Calculated properties

Formula	Symmetry	System	Method	Remark	Result
RuGe (110) surface	No. 221	17.2-Å-thick slab	DFT-r2SCAN	doubtful: it includes the strain energy of another functional's geometry	γ$_{surf}$ 1.40 J/m^2
ZrMoN$_2$	No. 187	B$_{\mathrm{N}}$, sublattice concentration 1/18	DFT-r2SCAN	-	lattice parameter along the a axis 2.998 Å; lattice parameter c 5.655 Å; ⟨d$_{NN}$⟩ (dopant site, 7-fold coordination) 2.292 Å; volumetric strain based on volume per atom 0.507 %